wurtzite (B4) ZnO with a bare (10$\bar{1}$0) surface, surface O atom (bonded to H and 3 Zn; level with the adsorbate-free surface's top heavy atom) beside reacted HBr (split into Br (on Zn) and H (on O)), coverage 0.75 per nm² / r2SCAN on r2SCAN+rVV10 geometries (remark: other products may be lower) / Bader charge of O (ground state): -1.29 e / Bader charge of O (with the core hole, counting its charge): -0.84 e
hydroxylated ($\bar{1}$11) face of monoclinic-phase HfO$_2$ bearing 2.3 terminal and 2.3 bridging OH groups per square nanometer, O atom (in Cl3HMoO; bonded to H and Mo, and to Hf of the surface) of the adsorbed product of the step O-MoCl4* + H2O → O-MoCl3(OH)* + HCl (earlier: MoCl5 binds at O-H and loses Cl as HCl), coverage 0.76 per nm² / r2SCAN on r2SCAN+rVV10 geometries (remark: the product may have lower forms) / Bader charge of O (ground state): -1.26 e / Bader charge of O (with the core hole, counting its charge): -0.98 e / adsorbate's gain of Bader electrons with the core hole (which overstates the charge transfer): 0.30
A-lanthanum sesquioxide, N–Zr defect pair (NO–ZrLa), charge -2, on the O site with 6 La at 2.73 Å / r2SCAN / Bader charge of O (one atom 3.6 Å from the defect's centre): -1.38 e / Bader charge of La (one atom 4.1 Å from the defect's centre): 2.01 e / Bader charge of La (mean over 2 atoms 4.2 Å from the defect's centre): 2.08 e / Bader charge of La (one atom 4.3 Å from the defect's centre): 2.05 e / Bader charge of O (mean over 2 atoms 4.3 Å from the defect's centre): -1.38 e / Bader charge of La (one atom 4.9 Å from the defect's centre): 2.06 e
monoclinic ZrO2 (P21/c), Hf on Zr's site next to Y on Zr's site, charge -1 / r2SCAN / Bader charge of O (mean over 2 atoms 3.0 Å from the defect's centre): -1.37 e / Bader charge of Zr (one atom 3.1 Å from the defect's centre): 2.65 e / Bader charge of O (one atom 3.3 Å from the defect's centre): -1.31 e / Bader charge of O (one atom 3.9 Å from the defect's centre): -1.30 e / Bader charge of O (mean over 2 atoms 4.0 Å from the defect's centre, the lower in value of 2 sorts there): -1.37 e / Bader charge of O (one atom 4.0 Å from the defect's centre, the higher in value of 2 sorts there): -1.31 e
pristine MgO (100) facet, surface O atom (bonded to 3 Mg, and to Al of the adsorbate; 0.3 Å above the adsorbate-free surface's top heavy atom) beside the adsorbed product of the step AlMe3 → AlMe2* + Me*, coverage 0.71 per nm² / r2SCAN on r2SCAN+rVV10 geometries (remark: the product may have lower forms) / Bader charge of O (ground state): -1.70 e / Bader charge of O (with the core hole, counting its charge): -0.98 e
cubic yttrium sesquioxide, Hf–Hf defect pair (HfY–HfY), charge 0, on the Y site with 6 O at 2.25 to 2.33 Å / r2SCAN / Bader charge of O (one atom 3.9 Å from the defect's centre): -1.43 e / Bader charge of O (one atom 4.2 Å from the defect's centre): -1.43 e / Bader charge of O (one atom 4.3 Å from the defect's centre): -1.45 e / Bader charge of Y (one atom 5.0 Å from the defect's centre): 2.20 e / Bader charge of Y (one atom 5.7 Å from the defect's centre): 2.10 e
α-cristobalite SiO$_2$ (101) with silanol number α$_{OH}$ = 4.9 nm⁻² (single silanols), O atom (in C7H17HfN2O2; bonded to C and Hf; one of 2 alike) of the adsorbed product of the step O-Hf(NEtMe)3* + HCOOH → O-Hf(NEtMe)2(O2CH)* + HNEtMe (earlier: Hf(NEtMe)4 binds at O-H and loses NEtMe as HNEtMe), coverage 0.61 per nm² / r2SCAN on r2SCAN+rVV10 geometries (remark: the product may have lower forms) / Bader charge of O (ground state): -1.24 e
α-Al2O3 (R-3c), Ga on Al's site next to Zr on Al's site, charge -1 / r2SCAN / Bader charge of O (mean over 3 atoms 1.9 Å from the defect's centre): -1.55 e / Bader charge of O (mean over 2 atoms 2.6 Å from the defect's centre): -1.59 e / Bader charge of O (one atom 2.7 Å from the defect's centre): -1.59 e / Bader charge of Al (mean over 2 atoms 2.9 Å from the defect's centre): 2.52 e / Bader charge of O (mean over 3 atoms 3.1 Å from the defect's centre): -1.62 e / Bader charge of Al (mean over 3 atoms 3.1 Å from the defect's centre): 2.52 e
(001)-oriented anatase TiO$_2$ after surface hydroxylation (4.7 × 10¹⁴ terminal OH groups/cm²), surface O atom (bonded to 2 Ti, and to Cl of the adsorbate; 0.9 Å below the adsorbate-free surface's top heavy atom) beside intact adsorbed ClF3, coverage 0.78 per nm² / r2SCAN on r2SCAN+rVV10 geometries (remark: the real surface's full reconstruction is left out; partly dissociated, with a bond stretched by over 18%) / Bader charge of O (ground state): -0.93 e / Bader charge of O (with the core hole, counting its charge): -0.62 e
hydroxylated β-Ga2O3(010), with 5.8 terminal OH and 5.8 bridging OH per nm², surface O atom (bonded to Ga, and to Hf of the adsorbate; 0.1 Å below the adsorbate-free surface's top heavy atom) beside reacted HfCp(NMe2)3 (turned into C11H25HfN3 (with H2 from the slab, on O)), coverage 0.73 per nm² / r2SCAN on r2SCAN+rVV10 geometries (remark: other products may be lower) / Bader charge of O (ground state): -1.26 e / Bader charge of O (with the core hole, counting its charge): -0.76 e